low-cristobalite SiO₂ (101) facet terminated by single silanols at 4.9/nm², C atom (in C4H13N2O3Si; bonded to 2 H, N and O) of the adsorbed product of the step O-SiH(NMe2)2* + O3 → O-SiH(NMe2)(NMeCH2-OOOH)* (earlier: SiH(NMe2)3 binds at O-H and loses NMe2 as HNMe2), coverage 0.61 per nm²
functional: HSE06 ΔSCF on r²SCAN+rVV10 geometries
remark: its lab check passed, but had no case like this; the product may have lower forms
core-level C 1s binding energy (from the vacuum level of the adsorbate-free surface, calibrated to one measured line): 293.08 eV

OH-terminated amorphous HfO₂ (6.7 OH nm⁻²), band of the symmetric Hf-O stretch of OH bonded to two Hf (mixed with the Hf-O stretch of OH bonded to Hf; one mode per cell) at the reacting site before the step O-H* + MoO2Cl2 → O-MoO2Cl* + HCl, 1.2 nm² cell
functional: PBEsol
remark: one small patch, and a learned potential made the glass
mean length of the stretching bonds: 2.109 Å

bare InAs(110), etch step CHF3(g) → CHF2 (on 1 As) + F (on 1 In) (CHF3 breaking its C-F bond), 1.57 nm² cell
functional: transition-state theory on rev-vdW-DF2//r²SCAN+rVV10
remark: not checked against measurements
log10 of the rate of crossing the barrier in s⁻¹ (from the gas at 1 Torr, per free site, 25 °C): -15.5
log10 of the rate of crossing the barrier in s⁻¹ (from the gas at 1 Torr, per free site, 250 °C): -8.1
log10 of the rate of crossing the barrier in s⁻¹ (from the gas at 1 Torr, per free site, 600 °C): -3.9
log10 of the rate constant of crossing the barrier in s⁻¹ (from the adsorbed state, 25 °C): -8.6
log10 of the rate constant of crossing the barrier in s⁻¹ (from the adsorbed state, 250 °C): 0.1

alpha-alumina in R3̄c, germanium–zirconium defect pair (Ge_Al–Zr_Al), charge -1, spin 1/2, about C3 symmetry, nucleus: O with 4 Al at 1.81 to 2.02 Å, 4.2 Å from the atom with the most spin, mean of 3 alike
functional: r²SCAN on HSE06 geometries
net spin on the atom (in its Voronoi cell): 0.003 electrons

Si₃N₄ (amorphous, surface NH₂: 4.3 nm⁻², surface NH: 4.3 nm⁻²), etch step (*N)SiF3 + HF(g) → *NH + SiF4(g) (HF breaking the last Si-N back bond; once the site has reacted with 2 HF; the site also has a dative bond to *NH2), at the Si that starts bonded to F at 1.61, F at 1.61, F at 1.63, N at 1.73 and N at 2.15 Å, whose 1.73 Å bond breaks, 1.16 nm² cell
functional: r²SCAN+rVV10
remark: not checked against measurements; one patch of a glass that a learned potential made; one site of one small amorphous model; the surface is metastable, as it has a lower form
adsorption energy before reaction (negative if bound): -0.89 eV

non-crystalline In–Ga–Zn oxide with [In]:[Ga]:[Zn] = 1:4:1, Ga atom (neighbours O at 1.81, 1.85, 1.86 and 1.89 Å; nearest metal In at 2.94 Å; 2.14 Å from the defect) at an O vacancy (charge +2; the missing O was bonded to 2 Ga and 1 Zn; nearest metals Ga at 2.1 Å, Ga at 2.4 Å, Ga at 2.8 Å, Ga at 3.0 Å and Zn at 3.2 Å)
functional: LAK ΔSCF on r²SCAN geometries
remark: not checked against measurements; a learned potential made the glass; without the cell's charged background, about 0.2 eV higher per unit of positive charge
core-level Ga 2p binding-energy shift (relative to its element's mean in the defect-free film): 0.31 eV

monoclinic zirconia in P2₁/c, silicon–tantalum defect pair (Si_Zr–Ta_Zr), charge 0, spin 1/2, about C1 symmetry, nucleus: O with 1 Si at 1.67 Å and 2 Zr at 2.12 to 2.20 Å, 1.67 Å from the atom with the most spin
functional: HSE06
remark: this charge is never the stable one
net p spin on the atom (in its PAW sphere): 0.041 electrons

wurtzite aluminum nitride in P6₃mc, hafnium–titanium defect pair (Hf_Al–Ti_Al), charge -1, spin 3/2, about C1 symmetry, nucleus: Al with 4 N at 1.82 to 1.91 Å, 3.12 Å from the atom with the most spin
functional: PBEsol on HSE06 geometries
remark: the ground state is unsure
quadrupole coupling eQVzz/h of ²⁷Al: -3.38 MHz
net spin on the atom (in its Voronoi cell): 0.021 electrons

non-crystalline In–Ga–Zn oxide with [In]:[Ga]:[Zn] = 1:3:6, metal with a share of the trapped electrons at interstitial H (charge -1; with two electrons trapped on metals)
functional: LAK ΔSCF on r²SCAN geometries
remark: not checked against measurements; a learned potential made the glass; without the cell's charged background, about 0.2 eV higher per unit of positive charge; some sites may ionize in a larger cell; some sites include a lasting rearrangement of the glass; most sites are probably less stable than at charge +1
core-level Ga 2p binding-energy shift (relative to its element's mean in the defect-free film, mean over 11 sites where that is Ga): -0.53 eV
core-level Ga 2p binding-energy shift (relative to its element's mean in the defect-free film, lowest of 11 sites where that is Ga): -0.94 eV
core-level Ga 2p binding-energy shift (relative to its element's mean in the defect-free film, highest of 11 sites where that is Ga): -0.31 eV

copper dialuminide in I4/mcm, isolated 1.1 nm thick (100) slab, 11 atomic layers, both faces Al-terminated and cut 1.09 Å above the next Al layer, with 3.5 F atoms/nm² adsorbed in an ordered layer on the top face, 300 K, current along [010]
functional: RPBE on rescaled r²SCAN geometries
remark: not checked against measurements; partly reconstructed from the ideal cut
ballistic conductance per width: 10.6 G₀/nm
ballistic conductance per cross-sectional area: 0.729 ×10¹⁵ S/m²
ratio to the bulk's ballistic conductance per area: 0.774
ratio to the bulk's conductivity (at the same constant relaxation time): 0.598
ratio to the clean film's ballistic conductance (along the same crystal direction): 0.828

clean (110) surface of molybdenum, Si atom (bonded to 3 O and C) of intact adsorbed (3-aminopropyl)triethoxysilane, coverage 0.65 per nm²
functional: PBEsol ΔSCF on r²SCAN+rVV10 geometries
remark: not checked against measurements
core-level Si 2p3/2 binding-energy shift (relative to Si bonded to 3 O and C in gaseous APTES, after adding the adsorbate-free surface's work function): 0.47 eV

B out-diffusion at the stepped Ir(211) surface, 1.4 B atoms/nm², from its most stable site up to 2.15 Å deep to that on the surface
functional: r²SCAN+rVV10 on rescaled rev-vdW-DF2 geometries
remark: not checked against measurements; the saddle leads to a state with a displaced host atom
overall barrier (without zero-point energy): 0.57 eV